Ru9WNbTa in P3m1 by PBE (remark: doubtful: it includes the strain energy of another functional's geometry) => energy of mixing from TaNb2Ru9 and TaW2Ru9 in the P-3m1 structure -1.156 meV/atom